| Formula | Symmetry | Case | Functional | Remark | ΔEf [eV/atom] |
|---|---|---|---|---|---|
| RuNi | P3m1, no. 156 | - | PET-OMat-S (machine-learned potential) | - | 0.13 |
| Hf2RuZn | P4/mmm, no. 123 | - | rMS-RPBEl | doubtful: it includes the strain energy of another functional's geometry | -0.50 |
| Sc4Ni3PtPd4Zn2Cd2 | Fmm2, no. 42 | - | r2SCAN | - | -0.62 |
| Pd8AuSn2 | C2/m, no. 12 | - | SOGGA | doubtful: it includes the strain energy of another functional's geometry | -0.37 |
| Ba4ZnO | Cmcm, no. 63 | - | MS-PBEl | doubtful: it includes the strain energy of another functional's geometry | -0.87 |
| Be2Si2PSbAs2 | P1, no. 1 | - | MACE-MPA-0 (machine-learned potential) | - | -0.14 |
| BiSb3S2Se2Te2 | Pm, no. 6 | - | r2SCAN+D3(BJ) | - | -0.26 |
| Hf2ZrTaSe8 | Pm, no. 6 | ultrathin sheet, layer number N = 1 | rev-vdW-DF2 | - | -1.11 |
| MgCdHg2Se4 | I-42m, no. 121 | - | PET-OMat-S (machine-learned potential) | - | -0.56 |
| scandium(III) sulfide | P-3m1, no. 164 | ultrathin sheet, layer number N = 1 | rMS-RPBEl | doubtful: it includes the strain energy of another functional's geometry | -1.86 |
| TaNb5Ga2N2 | Amm2, no. 38 | - | HSE06 | - | -0.81 |
| Pd2TeSeO6 | Cm, no. 8 | - | rVV10 | - | -0.76 |
| Ba2As | I4/mmm, no. 139 | - | r2SCAN | - | -1.06 |
| RhIr2Te6 | C2/m, no. 12 | - | LDA | doubtful: it includes the strain energy of another functional's geometry | -0.35 |
| Nb6ZrV2Cr3 | Cmmm, no. 65 | - | HSE06 | - | 0.36 |
| Ir3Ni | Pmmm, no. 47 | - | PET-OMat-S (machine-learned potential) | - | 0.00 |
| Mn2VCo6Ge3 | Immm, no. 71 | - | r2SCAN+rVV10 | doubtful: it includes the strain energy of another functional's geometry | -0.33 |
| Bi2TaNbO8 | P2, no. 3 | - | MACE-MPA-0+D3(BJ) (machine-learned potential) | - | -2.37 |
| CaNi4Sb2 | I4/mcm, no. 140 | - | PBEsol | - | -0.41 |
| Mg3Hf3Zr | P63/m, no. 176 | - | HSE06 | doubtful: it includes the strain energy of another functional's geometry | 0.10 |
| YZn2Ge2 | Cmcm | - | PBEsol | - | -0.43 |
| Y3LuCu4C4 | I-42m | - | LDA+SOC | doubtful: it includes the strain energy of another functional's geometry | -0.19 |
| Ca3Zn3Cd | Imm2, no. 44 | - | BEEF-vdW | - | -0.27 |
| AuIn4Sb | R-3m, no. 166 | - | OFR2 | doubtful: it includes the strain energy of another functional's geometry | -0.11 |